DFT results

Q: What does DFT (PBEsol) give for hexagonal Sr<sub>2</sub>Cu<sub>2</sub>Cl (space group P-6m2)?
A: The resistivity at 300 K of a square wire 8 nm wide is 20.9 μΩ cm.

Task: estimate the DFT (PBEsol) result for rhombohedral La<sub>4</sub>Ac (space group R-3m).
Answer: resistivity at 300 K of a square wire 8 nm wide 96.0 μΩ cm

Q: What does DFT (PBEsol) give for Ni3Sb (space group I4/mmm)?
A: The resistivity at 300 K of a square wire 8 nm wide is 19.4 μΩ cm.

Q: What does DFT (PBEsol) give for orthorhombic KBa<sub>2</sub>Ge<sub>2</sub>Cl (space group Cmmm)?
A: The resistivity at 300 K of a square wire 8 nm wide is 62.7 μΩ cm.

Task: estimate the DFT (PBEsol) result for RbRhP (space group P4/nmm).
Answer: resistivity at 300 K of a square wire 8 nm wide 35.8 μΩ cm

Q: What does DFT (PBEsol) give for hexagonal Ni<sub>2</sub>SbTe (space group P-6m2)?
A: The resistivity at 300 K of a square wire 8 nm wide is 25.0 μΩ cm.

Task: estimate the DFT (PBEsol) result for orthorhombic Pt<sub>2</sub>CdZn (space group Pmmm).
Answer: resistivity at 300 K of a square wire 8 nm wide 13.3 μΩ cm

Task: estimate the DFT (PBEsol) result for orthorhombic BaAuGe (space group Imm2).
Answer: resistivity at 300 K of a square wire 8 nm wide 67.1 μΩ cm

Task: estimate the DFT (PBEsol) result for hexagonal CaRhHgH (space group P-6m2).
Answer: resistivity at 300 K of a square wire 8 nm wide 18.8 μΩ cm

Task: estimate the DFT (PBEsol) result for Hf2InB2 (space group P63/mmc).
Answer: resistivity at 300 K of a square wire 8 nm wide 23.5 μΩ cm

Task: estimate the DFT (PBEsol) result for hexagonal NaTaB<sub>4</sub> (space group P6/mmm).
Answer: resistivity at 300 K of a square wire 8 nm wide 32.8 μΩ cm

Task: estimate the DFT (PBEsol) result for hexagonal Ce<sub>2</sub>GeSi<sub>3</sub> (space group P-6m2).
Answer: resistivity at 300 K of a square wire 8 nm wide 29.7 μΩ cm

Q: What does DFT (PBEsol) give for rhombohedral Li<sub>2</sub>PdF (space group R-3m)?
A: The resistivity at 300 K of a square wire 8 nm wide is 10.6 μΩ cm.

Task: estimate the DFT (PBEsol) result for cubic Lu<sub>2</sub>RhIr (space group Fm-3m).
Answer: resistivity at 300 K of a square wire 8 nm wide 22.3 μΩ cm

Q: What does DFT (PBEsol) give for tetragonal RbAlSn (space group P4/nmm)?
A: The resistivity at 300 K of a square wire 8 nm wide is 61.6 μΩ cm.

Q: What does DFT (PBEsol) give for orthorhombic Ca<sub>2</sub>Pt<sub>2</sub>Cd (space group Immm)?
A: The resistivity at 300 K of a square wire 8 nm wide is 19.2 μΩ cm.

Task: estimate the DFT (PBEsol) result for Sc2AsTe (space group P63/mmc).
Answer: resistivity at 300 K of a square wire 8 nm wide 29.1 μΩ cm

Q: What does DFT (PBEsol) give for tetragonal LaCu<sub>2</sub>Si<sub>2</sub> (space group I4/mmm)?
A: The resistivity at 300 K of a square wire 8 nm wide is 28.6 μΩ cm.

Task: estimate the DFT (PBEsol) result for orthorhombic IrCuB (space group Fdd2).
Answer: resistivity at 300 K of a square wire 8 nm wide 79.8 μΩ cm

Task: estimate the DFT (PBEsol) result for tetragonal LaIr<sub>2</sub>Si<sub>2</sub> (space group I4/mmm).
Answer: resistivity at 300 K of a square wire 8 nm wide 20.7 μΩ cm

Q: What does DFT (PBEsol) give for trigonal Zr<sub>2</sub>CI<sub>2</sub> (space group P-3m1)?
A: The resistivity at 300 K of a square wire 8 nm wide is 61.7 μΩ cm.

Task: estimate the DFT (PBEsol) result for AlB2-type NbB<sub>2</sub> (space group P6/mmm).
Answer: resistivity at 300 K of a square wire 8 nm wide 15.7 μΩ cm

Task: estimate the DFT (PBEsol) result for tetragonal LiPd<sub>4</sub>H<sub>3</sub> (space group I-4m2).
Answer: resistivity at 300 K of a square wire 8 nm wide 12.6 μΩ cm

Q: What does DFT (PBEsol) give for orthorhombic SrAgH (space group Cmcm)?
A: The resistivity at 300 K of a square wire 8 nm wide is 54.7 μΩ cm.